[LC-ωPBE] an In dangling bond (backed by two P and one O) near the interface of Al2O3 on In-terminated InP(001), 0.4 Å into the InP from interface 2, the lower cation-terminated (001) face of InP against Al2O3, total charge 0, reaction: In• + H2 → In-H + H (remark: one path at one site in one model; the released atom ends up bonded, not free; an end point may not be fully relaxed; may include a change elsewhere in the stack; not checked against measurements): total-energy change from separated reactants to separated products = 1.57 eV